When ordered Al0.5In0.25Ga0.25As0.25Sb0.75 in Amm2, orthorhombic is calculated with DFT (LDA), the heat of formation is -0.16 eV atom⁻¹.